First-principles data

- HF adsorbed on Al-terminated D023-ZrAl3(110): rev-vdW-DF2 (remark: some starts fell apart, so it may be short-lived) d_min(F–Al), adsorbate F to surface Al 2.29 angstrom, d_F–H of the adsorbed species 0.98 angstrom